Simulation summary

Task: estimate the PBEsol on r2SCAN+rVV10 geometries result for a freestanding (111)-oriented Hf₀.₅Zr₀.₅O₂ thin film 5 cation layers thick, cut from the ferroelectric orthorhombic Pca2_1 phase ([001] polar axis, Hf and Zr on alternating atomic planes, H₂O adsorbed on both surfaces at 3 per 45 Å² each) (remark: not checked against measurements; includes the effect of the field from its faces' net charge).
Answer: surface excess energy per unit area relative to the parent crystal and gaseous H₂O at 0 K, averaged over both sides 0.004 J m⁻² and relative energy (references: bulk monoclinic P21/c and free H₂O, 0 K) 56.3 meV per cation

Q: What does r2SCAN on r2SCAN+rVV10 geometries give for a free-standing (101) slab of tetragonal (P42/nmc) HfO₂ with 5 cation layers (top and bottom surfaces each with 4 additional O bonded as peroxide per 45 Å² in-plane cell, indices in the 3.6 × 3.6 × 5.2 Å basis) (remark: not checked against measurements; the film left that phase as it relaxed, and what it became depends on the search)?
A: The surface excess energy per unit area relative to the parent crystal and gaseous O₂ at 0 K, averaged over both sides is 1.987 J m⁻², the relative energy (references: bulk monoclinic P21/c and free O₂, 0 K) is 702.0 meV per cation, the peroxide formation energy per added O, referenced to the clean slab and O₂ (negative = exothermic) is 0.468 eV and the abs. face-to-face vacuum-level offset is 0.14 eV.

Q: What does PBEsol on r2SCAN+rVV10 geometries give for a freestanding (001)-oriented ZrO₂ thin film 6 cation layers thick, cut from the ferroelectric orthorhombic Pca2_1 phase (polar axis c, with 2 × (OH⁻ added on the positive face and H⁺ added on the negative face) per 27 Å² cell, faces named by its polarization as cut) (remark: not checked against measurements; the film left that phase as it relaxed, and what it became depends on the search)?
A: The surface excess energy per unit area relative to the parent crystal and gaseous H₂O at 0 K, averaged over both sides is 0.211 J m⁻² and the relative energy (references: bulk monoclinic P21/c and free H₂O, 0 K) is 110.8 meV per cation.